LAK run on GaBSi4As2 (I-4) (remark: doubtful: it includes the strain energy of another functional's geometry) finished: formation energy = 0.0 eV/atom
rev-vdW-DF2 run on V2MoSe4Te2 (P-6m2) finished: net magnetic moment = 0.2 μB/atom
PET-OMat-S (machine-learned potential) run on Y4P3Bi (Cmmm) finished: shear modulus (Hill average) = 44.60 GPa, Young's modulus (Hill average) = 111.1 GPa, Poisson's ratio (Hill average) = 0.245, longitudinal speed of sound in a polycrystal = 4.908 km/s, transverse speed of sound in a polycrystal = 2.851 km/s, elastic Debye temperature = 322.6 K
MACE-MPA-0 (machine-learned potential) run on Ni8AuCuSn2 (P3m1) finished: formation energy = 0.0 eV/atom
PBEsol run on HfCr6P4 (P-6m2) finished: bulk modulus = 239 GPa
r2SCAN+D3(BJ) run on N (elemental nitrogen) (P21) finished: shortest distance from N to its first shell of neighbours = 1.107 Å, longest distance from N to its first shell of neighbours = 1.107 Å
PBEsol run on Ru3Co4Sn2 (P-3m1), on the lattice of Fe3Co4Sn2 finished: net magnetic moment = 0.3 μB/atom
r2SCAN+rVV10 run on HfSnSSe3 (Cm) finished: lattice constant a = 13.96 Å, lattice constant b = 3.745 Å, lattice constant c = 6.554 Å, density = 6.182 g/cm³, mean distance to the nearest neighbour = 2.612 Å, β of the conventional cell = 117.4 °
HSE06+D3 run on C5H3IN2O2 (P1), 4 GPa finished: volume = 11 Å³/atom
r2SCAN+D3(BJ) run on HfPt2S3Se3 (P3m1) finished: lattice constant a = 3.637 Å, lattice constant c = 16.50 Å, density = 7.918 g/cm³, mean distance to the nearest neighbour = 2.497 Å
PBEsol run on YZrTiNi9 (R3m), (0001) in-plane biaxial strain of +2% finished: volume = 13 Å³/atom
PBEsol run on MgCd2F6 (P-31m) finished: elastic constant C33 = 87.04 GPa, elastic constant C44 = 42.96 GPa, Poisson's ratio (Hill average) = 0.341, longitudinal speed of sound in a polycrystal = 4.999 km/s, transverse speed of sound in a polycrystal = 2.457 km/s, elastic Debye temperature = 348.1 K
HSEsol run on Sr2GeO4 (strontium orthogermanate) (Fddd) finished: calculated band gap = 5.1 eV
WC run on ordered Mg0.5Hg0.5GeP2 (I-4), uniaxial strain ε = -2.4% along [001] finished: hole mass (harmonic mean over directions) = 0.240 m_e
SevenNet-l3i5 (machine-learned potential) run on FeNi4In5 (P4/mmm) (remark: without LO-TO splitting) finished: highest zone-center phonon frequency = 193 cm-1
PBEsol run on CaSn2Te3 (Immm) finished: shear modulus (Hill average) = 25.48 GPa, Young's modulus (Hill average) = 64.27 GPa, Poisson's ratio (Hill average) = 0.261, longitudinal speed of sound in a polycrystal = 3.683 km/s, transverse speed of sound in a polycrystal = 2.094 km/s
rev-vdW-DF2 run on SnC2N2Se2 (P-1), 2 GPa finished: volume = 19 Å³/atom
PET-OMat-S (machine-learned potential) run on LiUFe4As4 (Cmmm) finished: formation energy = -0.3 eV/atom
r2SCAN+D3(BJ) run on ordered Ge0.25Sn0.75S1.5Te0.5 (P3m1), +1.12% [11-20]/[1-100] shear strain (remark: doubtful: the average over energy may be far from the value at the Fermi level itself, and can even change the other way) finished: density of states within about 0.4 eV of the Fermi level = 0.235 states/eV per atom
AM05 run on NbAuGa (P-6m2), cell parameters taken from ZrAuGa (remark: doubtful: it relaxed to a cell whose proportions differ from the given one's by over 8%) finished: density of states within about 0.4 eV of the Fermi level = 0.651 states/eV per atom
r2SCAN+rVV10 run on SnSi2C3 (P3m1) finished: density = 4.559 g/cm³, mean distance to the nearest neighbour = 1.872 Å, lattice constant a = 2.877 Å, lattice constant c = 10.72 Å, mean distance from the Sn site to its 7 nearest neighbours = 2.848 Å
r²SCAN run on ScZrP2 (R-3m) finished: elastic Debye temperature = 522.5 K
MS1 run on NbCoCu4 (F-43m), on the lattice of NbIrCu4 finished: density of states within about 0.2 eV of the Fermi level = 0.626 states/eV per atom, spin polarisation near the Fermi level = 2.18 %, largest spin moment on one atom = 1.738 μB
vdW-DF3-opt2 run on Ba6ScPbO2 (P4/mmm), P4/mmm configuration, 33% heteroatomic pairs (remark: doubtful: it includes the strain energy of another functional's geometry) finished: energy relative to the Fm-3m order = -0.101 meV/atom
rVV10 run on Mn4Co3Ni (I4/mmm) finished: elastic constant C13 = 133.7 GPa, elastic constant C33 = 281.6 GPa, elastic constant C44 = 115.3 GPa, largest spin moment on one atom = 3.035 μB, magnetocrystalline anisotropy (positive for an easy axis) = 0.003 meV/atom, magnetocrystalline anisotropy per volume (positive for an easy axis) = 0.036 MJ/m³
LDA run on NbPd (P4/mmm) (remark: without LO-TO splitting) finished: highest zone-center phonon frequency = 218 cm-1
MS-B86bl run on C12H8Br2CuN4 (P-1) finished: calculated band gap = 1.3 eV
LDA run on Ti3Mo2Al (P4/mmm), at 4 GPa finished: density of states within about 0.2 eV of the Fermi level = 0.998 states/eV per atom
PBEsol run on HfCrNb2C4 (C2/m) finished: volume = 11 Å³/atom
r²SCAN run on Ag4InSn2Sb (Pmm2) finished: formation energy = 0.1 eV/atom
PBEsol run on ReCoGe (P-62m), cell parameters taken from MnCoGe finished: mean distance to the nearest neighbour = 2.384 Å, mean distance from the Re site to its 11 nearest neighbours = 2.659 Å
TM run on Co2CrS4 (I-42m) finished: net magnetic moment = 0.4 μB/atom